- Sc₂Pt₆B (R3̄m): DFT (r2SCAN) total magnetic moment per atom 0.0 μB per atom